Computed values

ordered Ba0.5Sr0.5GaSi (space group P63/mmc, No. 194) by r2SCAN => spectral reflectance R(λ) at 450 nm 40 %, spectral reflectance R(λ) at 550 nm 41 %, spectral reflectance R(λ) at 633 nm 33 %, spectral reflectance R(λ) at 650 nm 33 %
CrVAsO6 (space group P42nm, No. 102) by r²SCAN+U => elastic shear modulus 138 GPa, Young's modulus E 348 GPa, Poisson's coefficient ν 0.27, D_calc 5.28 g/cc, bulk modulus (K) 248 GPa, A^U 1.0